| compound | space group | method | result |
|---|---|---|---|
| FrCs8 | I4/mmm, no. 139 | DFT-r2SCAN | mean Bader charge on francium atoms -0.45 e; mean Bader charge on cesium atoms 0.06 e |
| NiMn5(PO4)6 | R3 | r2SCAN+U | mean Bader charge on nickel atoms 1.47 e; mean Bader charge on manganese atoms 1.94 e; mean Bader charge on phosphorus atoms 3.89 e; mean Bader charge on oxygen atoms -1.44 e |
| Sr2GaSi | P21/m, no. 11 | DFT-r2SCAN | mean Bader charge on strontium atoms 1.31 e; mean Bader charge on gallium atoms -1.09 e; mean Bader charge on silicon atoms -1.53 e |
| MgAl3Ge3 | R-3, no. 148 | DFT-r2SCAN | mean Bader charge on magnesium atoms 1.61 e; mean Bader charge on aluminum atoms 1.71 e; mean Bader charge on germanium atoms -2.24 e |
| K4CaUSi4O14 | P-4n2, no. 118 | DFT-r2SCAN | mean Bader charge on potassium atoms 0.88 e; mean Bader charge on calcium atoms 1.66 e; mean Bader charge on uranium atoms 3.09 e; mean Bader charge on silicon atoms 3.32 e; mean Bader charge on oxygen atoms -1.54 e |
| Ca4In3 | R-3m, no. 166 | DFT-r2SCAN | mean Bader charge on calcium atoms 1.29 e; mean Bader charge on indium atoms -1.72 e |
| Ba6ZnGa2 | Immm | DFT-r2SCAN | mean Bader charge on barium atoms 0.82 e; mean Bader charge on zinc atoms -1.65 e; mean Bader charge on gallium atoms -1.55 e |
| C13H10N4O4 | P-1, no. 2 | r2SCAN+rVV10 | mean Bader charge on carbon atoms 0.20 e; mean Bader charge on hydrogen atoms 0.15 e; mean Bader charge on oxygen atoms -0.51 e; mean Bader charge on nitrogen atoms -0.51 e |